Simulation summary

We ran transition-state theory on HSE06-D3(BJ)//r²SCAN+rVV10 on H2 adsorbed on amorphous SiO2 with 4.1 OH per nm², carrying the product of O-H* + Ru(acac)2(CO)2 → O-Ru(acac)(CO)2* + Hacac (1.45 nm² cell, gas at 10 Pa) (remark: not checked against measurements; one patch of a glass that a learned potential made; the precursor's own reaction is doubtful; the slab has a lower form) and found that its lg θ_eq for molecular adsorption at 250 °C, with no reactions considered is -4.8.
We ran r²SCAN+rVV10 on the reaction F* + Hf(NEtMe)4 → NEtMe* + HfF(NEtMe)3 (Hf(NEtMe)4 = tetrakis(ethylmethylamido)hafnium) on non-crystalline Al₂O₃ with an areal fluorine density of 7.2 atoms nm⁻² (2.22 nm² cell) (remark: not checked against measurements; one patch of a glass that a learned potential made; the slab has a lower form) and found that its energy change of reaction from isolated reactants to adsorbed products is -1.43 eV, its net reaction energy with reactants and products at infinite separation is -0.27 eV and its energy required to desorb the gaseous product is 1.16 eV.
When Mo(CO)6 adsorbed on a full inhibitor layer of 1-octanethiol (bound by OctSH → C8H17S* + ½ H2; 6.1 per nm²) on bare W(110) slab (1.48 nm² cell) is calculated with optB88-vdW//r²SCAN+rVV10 (remark: not checked against measurements), the molecular adsorption energy (negative if bound) is -0.41 eV.
We ran transition-state theory on r²SCAN+rVV10 on bis(ethylcyclopentadienyl)ruthenium adsorbed on a full inhibitor layer of (dimethylamino)trimethylsilane (bound by SiMe3(NMe2) → SiC3H9* + C2H6N*; 1.1 per nm²), less one molecule per cell, on Mo(110) surface covered by half a monolayer of oxygen on triply coordinated sites in a (2×1) pattern (1.82 nm² cell) (remark: not checked against measurements; with estimated vibrations) and found that its Arrhenius activation energy of molecular desorption at 250 °C is 1.01 eV, its log10(ν_des / s⁻¹) for desorption of the intact molecule at 250 °C is 18.2, its log10 of the molecular desorption rate constant in s⁻¹ at 150 °C is 6.2, its log10 of the molecular desorption rate constant in s⁻¹ at 250 °C is 8.5 and its log10 of the molecular desorption rate constant in s⁻¹ at 350 °C is 10.1.
When the reaction O-H* + Ru(C6H6)(chd) → O-Ru(C6H6)(chd·H)* (Ru(C6H6)(chd) = (benzene)(1,3-cyclohexadiene)ruthenium) on O-terminated TiN(111) with 1 ML O on the sites of the next N layer and H on 1/3 of the O atoms (0.93 nm² cell) is calculated with RPBE//r²SCAN+rVV10 (remark: r2SCAN+rVV10 missed its lab check on barriers; a lower path may exist; the saddle may be that of another motion), the barrier height measured from the adsorbed state is 1.88 eV and the saddle-point energy relative to the isolated reactants is 2.07 eV.
When the reaction [C4H9S]* + ZnEt2 → Et* + [C4H9S]ZnEt (ZnEt2 = diethylzinc) at a full inhibitor layer of butanethiol (bound by BuSH + OH* → C4H9S* + H2O; 3.3 per nm²), less one molecule per cell, on amorphous HfO₂ with 6.7 OH/nm² (1.19 nm² cell, gas at 10 Pa) is calculated with transition-state theory on optB88-vdW//r²SCAN+rVV10 (remark: not checked against measurements; one patch of a glass that a learned potential made; with estimated vibrations), the log10 of the rate constant from the adsorbed state in s⁻¹ at 250 °C is 2.7.
We ran RPBE//r²SCAN+rVV10 on the reaction Ni(dmap)2 → C10H23N2NiO2* + H* (by C-H scission; Ni(dmap)2 = bis(1-dimethylamino-2-propoxo)nickel) on bare Ru(0001) slab (1.57 nm² cell) (remark: not checked against measurements) and found that its ΔE_rxn (separated reactants → adsorbed products, surface annealed) is -0.40 eV.
We ran transition-state theory on optB88-vdW//r²SCAN+rVV10 on MoCl5 adsorbed on a full inhibitor layer of phenol (bound by phenol → C6H5O* + H*; 1.7 per nm²) on a-Si₃N₄ with 4.3 NH₂/nm² and 4.3 NH/nm² (1.16 nm² cell, gas at 10 Pa) (remark: not checked against measurements; one patch of a glass that a learned potential made; the slab has a lower form; with estimated vibrations) and found that its lg θ_eq for molecular adsorption at 400 °C, with no reactions considered is -2.6.
When the reaction RuO4 → RuO3* + O* at a full inhibitor layer of butyltrihydroxysilane (bound by Si(nBu)(OH)3 → SiC4H11O3* + ½ H2; 5.4 per nm²), less one molecule per cell, on bare Cu(111) slab (1.48 nm² cell, gas at 10 Pa) is calculated with transition-state theory on r²SCAN+rVV10 (remark: not checked against measurements; from a constrained structure, not a true saddle; the inhibitors move aside, over an unknown barrier; the rate leaves out the wait in a deeper state, so may be far too fast; the reference layer relaxed to a lower form; the top may be a constrained point on the way into the layer; with estimated vibrations), the log10 of the prefactor of the reaction from the adsorbed state in s⁻¹ at 250 °C is 11.9 and the log10 of the rate constant from the adsorbed state in s⁻¹ at 250 °C is 9.6.
We ran optB88-vdW//r²SCAN+rVV10 on MoCl5 adsorbed on a full inhibitor layer of ethanol (bound by EtOH + OH* → C2H5O* + H2O; 3.4 per nm²), less one molecule per cell, on amorphous WO3 with 4.1 OH per nm² (a model of tungsten's native oxide) (1.46 nm² cell) (remark: not checked against measurements; one patch of a glass that a learned potential made) and found that its molecular adsorption energy (negative if bound) is -1.11 eV.